We ran r²SCAN on orthorhombic WV$_{2}$Hf$_{2}$O$_{12}$ (Pbcn) and found that its modulus of elasticity in shear is 30 GPa and its tensile modulus is 75 GPa. We ran r²SCAN+rVV10 on tetragonal MgGeP$_{2}$ (I-42d) and found that its modulus of elasticity in shear is 34 GPa and its tensile modulus is 89 GPa. We ran r²SCAN on trigonal MgGeSeCl$_{2}$ (P3m1) and found that its modulus of elasticity in shear is 10 GPa and its tensile modulus is 24 GPa. When Ge3Ir2Te3 (R-3) is calculated with r²SCAN+rVV10, the modulus of elasticity in shear is 72 GPa and the tensile modulus is 177 GPa.